RPBE ΔSCF on r2SCAN+rVV10 geometries predicts that a C atom (in C5H9O2; bonded to 3 H and C; one of 3 alike) of reacted tBuCOOH (split into C5H9O2 (on Ti) and H (on Ti)) on clean TiN(100) slab (0.86 nm⁻² coverage) (remark: not checked against measurements; other products may be lower; the hole is probably overscreened in this small cell; a charge-transfer final state, so the main line may lie higher) has a core-level C 1s binding-energy shift (relative to C bonded to 3 H and C in gaseous tBuCOOH, after adding the adsorbate-free surface's work function) of -2.04 eV.
RPBE-D3//r2SCAN+rVV10 predicts that hexafluorobutadiene adsorbed on α-cristobalite SiO2(101) with 4.9 single silanols per nm² (0.61 intact molecules per nm²) (remark: the same calculation in r2SCAN+rVV10 missed its lab check) has an adsorption energy (negative if bound) of -0.34 eV.
HSE06 predicts that V on Mo (substitutional) in a freestanding 2H-MoTe2 monolayer (remark: may be a broken-symmetry spin state; such sites, shapes and spins missed their lab check) has a total spin moment, charge state -1 of 0.0 μB.
rev-vdW-DF2 gives adsorbed H2 on Si-terminated Mo5Si3(110) (remark: this method missed its lab check on binding energies) a Gibbs adsorption energy within the harmonic approximation at 200 °C and 10 Pa of 0.63 eV, a Gibbs adsorption energy within the harmonic approximation at 300 °C and 10 Pa of 0.76 eV and a Gibbs adsorption energy within the harmonic approximation at 400 °C and 10 Pa of 0.88 eV.
r2SCAN with semicore states predicts that an In atom (bonded to 6 O at 2.13 to 2.36 Å) in amorphous In-Ga-Zn oxide (In:Ga:Zn = 2:1:2) (defect-free, quenched sample 2) (remark: such values missed their lab check, which had only other elements; a learned potential made the glass) has a quadrupole coupling constant C_Q of ¹¹⁵In of 169 MHz.
HSE06 predicts that I on S's site in free-standing monolayer 1T-SnS2 has a preferred charge state when the Fermi level lies at the middle of the band gap of 1 e, a highest stable charge state of 1 e and a most negative thermodynamically stable charge of 0.00 e.
harmonic transition-state theory on RPBE//rev-vdW-DF2 predicts that loss of one H atom from adsorbed COOH to the surface, forming CO2* and H*, on Si-terminated NiSi2(111) has a log10 kf(200 °C) in s⁻¹ of 1.9, a log10 kf(300 °C) in s⁻¹ of 3.6, a log10 kf(400 °C) in s⁻¹ of 4.7 and a lg(k_rev/s⁻¹) at 300 °C, site-normalised, unit coverages of 4.9.
r2SCAN+rVV10//rev-vdW-DF2 gives (CH3)3CNH2 adsorbed on Mo(111) (remark: the same calculation in rev-vdW-DF2 missed its lab check on binding energies) a Gibbs adsorption energy within the harmonic approximation at 200 °C and 10 Pa of -0.25 eV, a Gibbs adsorption energy within the harmonic approximation at 300 °C and 10 Pa of 0.00 eV and a Gibbs adsorption energy within the harmonic approximation at 400 °C and 10 Pa of 0.25 eV.
HSE06 on r2SCAN geometries gives an In atom (bonded to 6 O; to 5 O without the defect; 2.79 Å from the defect) at interstitial H (charge -1; as a hydroxyl; nearest metals In at 2.5 Å, In at 2.8 Å, In at 2.8 Å, In at 3.1 Å and In at 3.4 Å) in amorphous In-Zn-O with In:Zn = 2:1 (remark: such values missed their lab check, which had only other elements; a learned potential made the glass; metals trap two of the electrons, and in HSE06 such forms are almost never as stable as charge +1; includes a lasting rearrangement of the glass) a quadrupole coupling constant C_Q of ¹¹⁵In of 194 MHz.
optB88-vdW//r2SCAN+rVV10 predicts that the reaction Ru(C6H6)(chd) → Ru(chd)* + C6H6* (Ru(C6H6)(chd) = (benzene)(1,3-cyclohexadiene)ruthenium) on clean Ru(0001) (simulation cell cross-section 1.01 nm²) (remark: r2SCAN+rVV10 missed its lab check on barriers; a higher saddle may lie on the way; crowded by its periodic images; the adsorbed molecule has a nearly broken bond; the saddle covers only part of the step) has an activation energy from the adsorbed state of 0.84 eV.
DD-PBE0 on HSE06 geometries gives the V_In–Si_Ga complex in InGaZnO4 (No. 10) (Ga and Zn ordered in rows, charge -1, spin 1/2, on the In site with 6 O at a mean 2.19 Å, about C1 symmetry, nucleus: In with 6 O at 2.09 to 2.26 Å, 2.24 Å from the atom with the most spin) (remark: the isotropic part lacks core polarization) an isotropic hyperfine coupling constant a_iso for ¹¹⁵In of -73.5 MHz and a ¹¹⁵In anisotropic HF coupling A_aniso (A∥ = A_iso + 2A_aniso) of -2.24 MHz.
RPBE//rev-vdW-DF2 predicts that CO-covered Ni(111) (cell cross-section 0.85 nm^2) (remark: not checked against measurements; a forced packing, past saturation) has a ΔE_ads per adsorbate (mean, 15.3 nm^-2, negative = exothermic) of -0.64 eV.
r2SCAN on r2SCAN+rVV10 geometries predicts that a C atom (bonded to 3 H and N; one of 4 alike) of gaseous tetrakis(ethylmethylamido)hafnium (Hf(NEtMe)4) (isolated molecule) has a ground-state partial charge on C from Bader analysis of 0.40 e, a C Bader charge (core-hole state, incl. hole charge) of -0.75 e and an initial-state C 1s CLS range over like atoms (max − min) of 0.18 eV.
r2SCAN+rVV10 gives ZrO2:Y (Pca2₁, 12.5% cation-site substitution, 3.12% of O sites vacant for charge balance) (cell and ions relaxed to zero stress, single Zr28Y4O62 SQS cell) (remark: a more distorted form of the stress-free polar phase is lower) a mean Bader net atomic charge on yttrium of 2.26 e, a mean Bader net atomic charge on zirconium of 2.68 e and a mean Bader net atomic charge on oxygen of -1.36 e.
RPBE//rev-vdW-DF2 predicts that Me-amd adsorbed on Ni/Si-terminated NiSi(111) (Me-amd: N,N'-dimethylacetamidinate) (remark: the same calculation in rev-vdW-DF2 missed its lab check) has a formation energy (gas-phase references: CH4, NH3, H2) of 4.42 eV.
r2SCAN predicts that an N dangling bond (backed by three Ga) with added H near the interface of Al2O3 on GaN(0001) (1.3 Å into the GaN from interface 2, the N face, (000-1), of GaN against Al2O3) (remark: one site in one model; this method missed its lab check) has a bond length N-H (q = 0) of 1.021 Å, a harmonic-approximation N-H stretch wavenumber ν̃ at q = 0 of 3435 cm-1, an anharmonic nitrogen-hydrogen stretching wavenumber, charge 0 of 3287 cm-1, a harmonic N-D stretching-mode wavenumber in the 0 charge state of 2510 cm-1 and an anharmonic N-D stretch wavenumber at charge state 0 of 2430 cm-1.
PBE0-D3(BJ)//ωB97X-D3(BJ) predicts that the reaction WF5(SH)(g) + e⁻ → WF5⁺(g) + SH⁻(g) + e⁻ (remark: not checked against measurements) has an Eth (thermochemical, 0 K) of 9.18 eV.
DD-PBE0 on HSE06 geometries predicts that interstitial Ti in 4H-SiC (P63mc) (4H polytype, charge +2, spin 1, about C3v symmetry, nucleus: Ti with 6 C at 2.09 to 2.34 Å and 6 Si at 2.22 to 2.53 Å, part of the defect and with the most spin) (remark: not checked against measurements) has an e²qQ/h of ⁴⁷Ti of 36.0 MHz.
transition-state theory with Eckart tunneling on ωB97M-V//ωB97X-D3(BJ) predicts that the gas-phase abstraction Ru(PhEt)(chd) + CH3 → Ru(cyclo[C(CH2CH2)CHCHCHCHCH])(chd) + CH4 (PhEt: ethylbenzene, chd: 1,3-cyclohexadiene) (remark: not checked against measurements) has a log10 of the ratio of reaction rate to collision rate at 100 °C in the high-pressure limit of -10.8, a log10 of the ratio of reaction rate to collision rate at 200 °C in the high-pressure limit of -9.7, a log10 of the ratio of reaction rate to collision rate at 300 °C in the high-pressure limit of -8.8 and a log10 of the ratio of reaction rate to collision rate at 400 °C in the high-pressure limit of -8.2.
r2SCAN+rVV10 gives monoclinic (P21/c) HfO2 (stress-free) (remark: not checked against measurements) an energy relative to the polar o-phase (Pca2_1) of -44.2 meV per formula unit.
r2SCAN+rVV10 predicts that perovskite SrHfO3:Ca (6 Ca_Sr per 8 f.u.) (single stress-free SQS cell, P21/m) (remark: not checked against measurements) has an average distance from Ca to its bonded neighbors of 2.466 Å, a shortest Ca bond length of 2.331 Å, an ECN of Ca of 6.5, a maximum calcium offset with respect to its site in the ideal structure of 0.30 Å, an average distance from Sr to its bonded neighbors of 2.581 Å and a shortest Sr bond length of 2.438 Å.
PBEsol predicts that the band of the bend of OH bonded to two Al (the 2nd highest in wavenumber of 4 such; 2 modes per cell) at the reacting site before the step O-H* + SiMe3Cl → O-SiMe3* + HCl on hydroxylated α-Al2O3(0001), with 15.3 bridging OH per nm² (1.4 nm² cell) (remark: such values missed their lab check in r2SCAN+rVV10) has a mean harmonic wavenumber weighted by IR intensity of 889 cm-1.
HSE06 predicts that Rh on Si's site in β-Si3N4 (P63/m) (remark: the carriers may be the host's own; a charge may not be stable; a further charge may be stable) has a minimum stable charge q_min of -5 e.
LDA gives tetragonal (P42/nmc) ZrO2 co-doped with 6.25 at.% La and 3.12 at.% W (cation basis) (cell and ions relaxed to zero stress, single Zr29La2WO64 SQS cell) (remark: not checked against measurements) a calculated band gap (counting any defect levels) of 2.98 eV.
r2SCAN gives an ordered alloy formed by replacing 1 out of every 16 C atoms with Sn in C (No. 227) (C15Sn (F-43m), uncharged cell, stretched in the [111] direction with all other strains free to relax) a shortest C–C bond length at peak stress among bonds present in the unstrained crystal of 1.53 Å, a d_max(C–C) at peak stress over the neighbour pairs of the undeformed lattice of 1.93 Å, a shortest interatomic distance d(C–Sn) at the highest stress for pairs that were neighbours before straining of 1.89 Å and a maximum C–Sn bond length at peak stress (bonds as defined in the unstrained crystal) of 1.90 Å.
HSE06 gives Ag on Si's site next to interstitial H in diamond cubic Si (Fd-3m) (charge +1, spin 1/2, about C1 symmetry, nucleus: Si with 4 Si at 2.35 to 2.36 Å, 3.74 Å from the atom with the most spin) (remark: the isotropic part lacks core polarization) a Fermi-contact hyperfine coupling a for silicon-29 of -16.3 MHz and a ²⁹Si anisotropic HFCC A_aniso (A∥ = A_iso + 2A_aniso) of -4.42 MHz.
r2SCAN gives LiIrAl2 (No. 225) (remark: not checked against measurements) a λep of 0.476, a transport electron-phonon coupling constant λtr of 0.474 and a logarithmically averaged phonon energy ħω_log of 17.1 meV.
PBEsol on rescaled r2SCAN geometries gives the Ru-N pair (Ru on Al's site and interstitial N) in Al (Fm-3m) (108-site supercell) (remark: not checked against measurements; takes r2SCAN's k-mesh correction, which is too large for this functional; may not be converged with the k-mesh) a binding energy of the lowest-energy configuration found (positive = attractive) of 0.084 eV.
r2SCAN+rVV10 gives wurtzite-type Al0.67Sc0.33N with gadolinium substituted on 12.5% of the cation sites (cell and ions relaxed to zero stress, single Al26Sc16Gd6N48 SQS cell) an effective coordination number (ECN) of N of 3.6 and a mean bond length at N sites of 1.983 Å.
ωB97M-V//ωB97X-D3(BJ) gives the vapor-phase conversion of Pt(CH3)2(CO) into PtH(CH3)2Cl(CO) via HCl oxidative addition (remark: this method missed its lab check on activation energies) an activation enthalpy at 298 K relative to the separated reactants on the singlet surface of -2.2 kJ mol⁻¹.
transition-state theory on ωB97M-V//r2SCAN+rVV10 predicts that MoO2Cl2 adsorbed on a full inhibitor layer of acetic acid (bound by AcOH + OH* → C2H3O2* + H2O; 4.5 per nm²), less one molecule per cell, on hydroxylated monoclinic ZrO2 (-111) surface with a bridging OH density of 4.5 nm⁻² (supercell area 1.33 nm², p_gas = 10 Pa) (remark: not checked against measurements; with estimated vibrations) has a log10 of the equilibrium fractional coverage by the intact molecule at 400 °C, ignoring reactions of 0.0.
scalar-relativistic r2SCAN gives the Sc–Kr pair (neutral atoms, isolated) (lowest electronic state found, unrestricted calculation) an excess of α over β electrons at an interatomic distance of 0.6 Å of 1, an excess of α over β electrons at an interatomic distance of 0.7 Å of 1, an excess of α over β electrons at an interatomic distance of 0.8 Å of 1, an excess of α over β electrons at an interatomic distance of 0.9 Å of 1, an excess of α over β electrons at an interatomic distance of 1 Å of 5 and an excess of α over β electrons at an interatomic distance of 1.1 Å of 5.